Crystal & Space group & Case & Theory & Remark & Result \\
\hline
hydroxylated α-cristobalite SiO2(101) (single silanols, 4.9 OH/nm²) & - & band of the antisymmetric Si-O stretch of O bonded to two Si (one mode per cell) at the reacting site before the step O-SiMe3* + HfCl4 → O-HfCl3* + SiMe3Cl (earlier: SiMe3(NMe2) binds at O-H and loses NMe2 as HNMe2), lateral cell size 1.6 nm² & rev-vdW-DF2 & - & mean length of the bonds involved in the stretch 1.640 Å \\
reaction MoH2Cp2(g) + 4 Si2Cl6(g) → MoSi2(s) + 6 SiCl4(g) + 14/3 C2H2(g) + 2/3 CH4(g) & - & - & ωB97M-V with measured sublimation enthalpies and rev-vdW-DF2's formation energy of the solid & this method missed its lab check & ΔH_r at 298 K 5.53 eV \\
orthorhombic (Pca2_1) HfO2(111) ferroelectric capacitor with Ru(0001) electrodes at zero bias & - & 6 cation planes thick, hcp Ru strained to fit the film, abrupt single-domain model, polarization counted from cubic fluorite, with 1/2 F added for each outermost cation at its top interface, polarized away from the top interface & TASK on r²SCAN+rVV10 geometries & the same calculation in HSE06 missed its lab check & electron Schottky barrier height with polarization pointing away from the interface 3.11 eV; n-type SBH (polarization into the interface) 2.88 eV; hole SBH at the interface on the tail side of the polarization vector 2.70 eV; hole Schottky barrier height with polarization pointing toward the interface 2.93 eV \\
w-AlN & - & oxygen-scandium pair (O(N)–Sc(Al)), charge 0, spin 1/2, about C1 symmetry, nucleus: Al with 4 N at 1.87 to 1.91 Å, 3.0 Å from the atom with the most spin & PBEsol on HSE06 geometries & the isotropic part lacks core polarization & ²⁷Al Fermi contact coupling A_iso -0.22 MHz; b(²⁷Al) = (A_∥ − A_iso)/2 3.46 MHz \\
Ta(110) with 3.3×10¹⁴ cm⁻² Br adsorbed on the terrace & - & etch step *TaBr2 + *Br → TaBr3(g) (the Ta is an adatom, and takes Br from the terrace), lateral cell area of 1.23 nm² & r²SCAN+rVV10 & not checked against measurements; other bonds change too & energy of reaction to the adsorbed products, desorption energy not included 0.86 eV \\
Ir & Fm-3m & O-S pair (both atoms off-center substitutionals on Ir sites), 108 sites, O–S distance 2.82 Å, site-to-site distance 2.72 Å, zero shared host neighbours, O 3-fold and S 4-fold coordinated by Ir & r²SCAN & - & nearest S–Ir separation 2.37 Å; distance of the sulfur atom from its nominal lattice position 0.95 Å \\
Mo & Im-3m & pair of substitutional aluminum (replacing molybdenum) and interstitial hydrogen atoms, supercell with 108 lattice sites & r²SCAN & not checked against measurements; only an order of magnitude, with no vibrational entropy & equilibrium log₁₀[c_pair/(c_1 c_2)] in dilute solution at 100 °C (c_1 and c_2 for unpaired atoms, all concentrations per host atom) 2.2; equilibrium log₁₀[c_pair/(c_1 c_2)] in dilute solution at 400 °C (c_1 and c_2 for unpaired atoms, all concentrations per host atom) 1.8 \\
molecular N2 interstitial defect in a-InGaZnO4 cooled at a rate of 270 K ps⁻¹ & - & mean across sites adjacent to voids & r²SCAN + transition-state theory & a learned potential made the glass; not checked against measurements; a lower hop is often missed; one hop doesn't show how mobile it is & log10 of the lowest-barrier hop's rate per second, charge 0, N2 moving to another site, at 100 °C -13.2; log10 of the lowest-barrier hop's rate per second, charge 0, N2 moving to another site, at 250 °C -5.9; log10 of the lowest-barrier hop's rate per second, charge 0, N2 moving to another site, at 400 °C -1.9 \\
amorphous oxide with a metal composition of In:Ga:Zn = 1:3:2 & - & Zn atom (bonded to 4 O; 3.59 Å from the defect) at interstitial H (charge +1; as a hydroxyl; nearest metals Ga at 2.4 Å, Zn at 2.6 Å, Ga at 2.7 Å, Ga at 2.9 Å and Zn at 3.0 Å) & r²SCAN & not checked against measurements; a learned potential made the glass; without the cell's charged background, about 0.2 eV higher per unit of positive charge; with the core hole its sign may differ & Zn 1s binding energy shift without final-state effects, relative to the Zn average in the defect-free film 0.35 eV; initial-state zinc 1s core-electron binding energy minus that of the same atom without the defect 0.02 eV \\
elementary step SiCl2CH3* → SiClCH3* + Cl* at the Co/Si-terminated (110) surface of CoSi2 & - & - & r²SCAN+rVV10//rev-vdW-DF2 & the same calculation in rev-vdW-DF2 missed its lab check & forward barrier E_a,fwd, referenced to the adsorbed reactant 0.18 eV \\
SiGe (F-43m) with O on 6.25% of the Si sites (1.5×10²¹ cm⁻³) & - & ordered alloy, periodic array of neutral dopants, at the undoped r2SCAN lattice, site symmetry mm2, no spin-orbit coupling & HSE06 on r²SCAN geometries & not checked against measurements; the host is distorted throughout the cell; another form is close in energy, and other methods may prefer it & calculated in-gap impurity band centroid above the valence band edge 0.94 eV; calculated lower edge of the in-gap impurity band relative to the VBM 0.76 eV; calculated E_max(in-gap impurity band) − E_v 1.20 eV; filling fraction of the dopant-induced band in the gap 0.0 %; in-gap IB weight on O 5 %; in-gap IB weight on the NN atoms of O 49 % \\
adsorbate-free rutile-type SnO2(110) & - & ordered monolayer of the phosphonic acid C6H2F5O3P (R-PO(OH)2 → RPO3H* + H*, R = pentafluorophenyl, H* on a surface anion), coverage 2.33 molecules nm⁻², 1 per surface cell & rev-vdW-DF2 & not checked against measurements; sensitive to the slab's thickness; protons moved, so the layer isn't quite the equation's product & energy change per molecule on reaction of the gas with the uncoated surface (negative if energy is released) -3.97 eV; monolayer formation energy per unit area from the uncoated surface and the gas (negative if favourable) -9.2 eV/nm² \\
CO* → C* + O* on C-precovered Rh(211) (5.6 C atoms/nm²) & - & simulation cell of 1.07 nm² in the surface plane & r²SCAN+rVV10//rev-vdW-DF2 & the same calculation in rev-vdW-DF2 missed its lab check on clean surfaces' barriers; the layer has a lower arrangement that the search missed; the layer rearranges into a lower form than its reference; the slab's lower magnetic state isn't used & transition-state level on the energy profile, with the gas-phase reactant as zero 0.38 eV; ΔE_TS relative to the clean surface (gas-phase reference for both) 1.08 eV \\
O vacancy with added H and F near the interface of GeO2 on Ge(001) & - & in the amorphous GeO2, 0.4 Å away from interface 1 & HSE06 & one site in one model; not checked against measurements & E_bind (free H and F atom reference, >0 = bound), q = +2 in both initial and final states 7.55 eV; E_bind (free H and F atom reference, >0 = bound), q = +1 in both initial and final states 6.35 eV; E_bind (free H and F atom reference, >0 = bound), q = 0 in both initial and final states 6.92 eV; binding energy (positive if bound) relative to a free H atom and a free F atom (Fermi level at the VBM of Ge) 6.96 eV; binding energy (positive if bound) relative to a free H atom and a free F atom (Fermi level at mid-gap of Ge) 6.92 eV; binding energy (positive if bound) relative to a free H atom and a free F atom (Fermi level at the CBM of Ge) 6.92 eV \\
SiO2 on GaN(1-100) & - & Ga atom (bonded to 3 N at 1.98 to 2.03 Å and 1 Ga at 2.62 Å; 1.8 Å from the defect's centre; 3.8 Å into the GaN from the interface) at an N vacancy (charge -1; 4.4 Å into the GaN from the interface) in a stack & r²SCAN ΔSCF on HSE06 geometries & atoms' shifts narrowly missed their lab check; one small model of the interface & Ga 2p CLS vs. the mean BE in the defect-free GaN interior -0.96 eV \\
HfO2(001) (monoclinic, hydroxylated, bridging OH at 7.6 nm⁻²) & - & F atom (in C5HF6O2; bonded to C; one of 6 alike) of reacted hexafluoroacetylacetone (enol) (split into C5HF6O2 (on Hf) and H (on O)), surface coverage 0.95 nm⁻² & r²SCAN ΔSCF on r²SCAN+rVV10 geometries & not checked against measurements; other products may be lower & core-level F 1s binding-energy shift relative to F bonded to C in gaseous Hhfac, a mean over 6 such atoms -1.27 eV; initial-state part of the F 1s shift (relative to F bonded to C in gaseous Hhfac, a mean over 6 such atoms) -0.52 eV; final-state (screening) part of the F 1s shift (relative to F bonded to C in gaseous Hhfac, a mean over 6 such atoms) -0.75 eV \\
an extra Al atom in amorphous HfAl2O5 & - & charge +3, mean over cells' lowest sites & r²SCAN & this method missed its lab check; a learned potential made the glass & d_min(Al–X), X = any neighbouring atom 1.76 Å \\
R-type (parallel) bilayer GaS with the stacking sequence AbbA BccB & - & at 2 GPa vertical pressure, sites listed from the bottom up, capitals for anions & rev-vdW-DF2 with spin-orbit coupling & not checked against measurements & valence band edge vs. the vacuum level above the top surface (at 0.17 of the way along Γ→K) -6.010 eV; fraction of the VBM state localized on layer 1 from the bottom 49 %; fraction of the VBM state localized on layer 2 from the bottom 51 %; CBM at M vs. vacuum (top surface) -4.103 eV; layer-projected weight of the conduction band minimum (CBM) on layer 1 from the bottom 53 %; layer-projected weight of the conduction band minimum (CBM) on layer 2 from the bottom 47 % \\
monoclinic Ga2O3 & - & chlorine replacing oxygen, Cs-symmetric center with net charge +1 at a 3-coordinated oxygen position & PBEsol at r²SCAN's lattice & - & shortest Cl–Ga bond length at the defect 2.287 Å \\
Te-doped GaAlAs2 (P-4m2, 1.56% of As sites substituted, 3.4×10²⁰ cm⁻³) & - & ordered alloy host at its undoped r2SCAN lattice constants, with a periodic neutral impurity array & r²SCAN & not checked against measurements & (E_F − E_CBM)_SOC − (E_F − E_CBM)_noSOC for the rigid-band pristine host with the same number of electrons -0.001 eV \\
fluorinated hexagonal La2O3(0001), with 15.0 F per nm² & - & band of the antisymmetric La-F stretch of F bonded to three La (mixed with the antisymmetric La-F stretch of F bonded to four La; La-F stretch of F bonded to three La; 4 modes per cell), 1.2 nm² cell & r²SCAN+rVV10 & one of several forms of this termination; less sure, as it couples to atoms that were held & participation of the named motion in the band 33 % \\
β-Si3N4(10-10) surface with 4.5 NH2/nm² and 4.5 NH/nm² & - & recoil ejection of N from the surface, single recoil event of 17.59 eV, N knocked outward at 0° to the surface normal, starting 2.70 Å below the highest atom, 3 N-Si bonds to the substrate, 1.32 nm² supercell at 0 K & r²SCAN molecular dynamics & - & restoring force on N at 47.71 fs 0.20 eV/Å; restoring force on N at 59.71 fs 0.07 eV/Å; restoring force on N at 71.71 fs 0.04 eV/Å \\
the reaction Si2H6* → 2 SiH3* on Si-terminated IrSi(011) (axes b < a < c) precovered with 5.1 F per nm² & - & 1.57 nm² cell & optB88-vdW//rev-vdW-DF2 & the same calculation in rev-vdW-DF2 missed its lab check on clean surfaces' barriers; only an estimate, as no saddle converged; the clean surface's value is doubtful; further bonds break past the saddle & ΔE_TS relative to the clean surface (gas-phase reference for both) -0.43 eV \\
H_i near the m-ZrO2(001)/a-SiO2 interface & - & distance to interface 1 = 0.7 Å, in a-SiO2, CN(O) = 1 at q = +1, CN(Si) = 1 at q = -1 & r²SCAN & one site in one model; its depth differs with its charge; the same calculation in HSE06 missed its lab check & ε(+1/-1) − E_VBM (monoclinic ZrO2) 3.49 eV \\